Simulation summary

formula; symmetry; system; theory; result; lab value
NaLiSO4; I-4, tetragonal; -; HSE06; "calculated min. direct gap 7.87 eV; D_calc 2.41 g cm⁻³"; NaLiSO4 (hexagonal, P31c): density 2.54 g/cm³
Ca3Sc2Ti3O12; Ia-3d, cubic; -; r2SCAN; "D_calc 3.57 g cm⁻³; decomposition energy (negative if stable) 2 meV per atom; cohesive energy (E_coh) 6.67 eV/atom"; -
K5Sb4; C2/m, monoclinic; -; r2SCAN+rVV10, for the best-conducting or the mean polarisation; "threshold energy for interband transitions to give ε″ = 1 (most conductive or averaged polarisation) 0.43 eV; lowest plasmon energy ħω_p (highest-conductivity or averaged polarization) 0.96 eV"; -
La2O2Te; I4/mmm; temperature: 300, bands: hse06, carriers: holes, doping: 19; phonons at Γ and the response to a field (r2SCAN); "static dielectric constant ε_s (AMSET input) 21.4; effective polar optical phonon energy 33 meV"; -
NiP8; P1; -; r2SCAN; "D_calc 3.12 g cm⁻³; decomposition energy (negative if stable) 115 meV per atom; cohesive energy (E_coh) 3.56 eV/atom"; -
LaAg4In; F-43m; -; PBE; net magnetic moment μ 0.00 μ_B/atom; -
LiSr2Pt2; Immm, orthorhombic; -; r2SCAN; formation enthalpy -0.78 eV/atom; -
LiMo3Se3; P6_3/m, hexagonal; -; r2SCAN+rVV10; net magnetic moment μ 0.00 μ_B/atom; -
Li5Bi6; Immm, orthorhombic; -; PBE; average volume per atom 25.2 Å3/atom; -
Nb4ReRu3; Im-3m, cubic; -; r2SCAN; average volume per atom 15.9 Å3/atom; -
K2S3; Cmc2_1, orthorhombic; -; PBEsol; D_calc 2.22 g cm⁻³; density 2.102 g/cm³
Tl3WO3F3; R3; -; r2SCAN; average volume per atom 18.5 Å3/atom; -